Computed values

Al3Pd4Zr(10-10) [R-3m], 3.8 Å thick layer by r²SCAN (remark: doubtful: it includes the strain energy of another functional's geometry) -> surface energy per unit area 1.69 J m⁻²
BaYP2O8 [P-3m1], N substituting for O (1-fold site), 1 in 24 by GGA-PBEsol -> DOS within ~0.4 eV of E_F 0.588 states/eV per atom
Si2Ta [P3212], substitutional molybdenum on the tantalum site, on 1 of 9 sublattice sites by r²SCAN -> cell parameter a 4.760 angstrom, lattice parameter c 6.548 angstrom, avg. dopant–NN distance (10 neighbors) 2.670 angstrom, atomic volume change ΔΩ/Ω_0 -0.826 %
N4TaZr4(001) [I4/m], 6.9 Å thick layer by rev-vdW-DF2 (remark: doubtful: it includes the strain energy of another functional's geometry) -> surface energy per unit area 1.92 J m⁻²